{"compound": "BiScSTe2", "space_group": "R3m", "method": "PW91", "directionally averaged hole effective mass (harmonic mean) [m_0]": 0.129}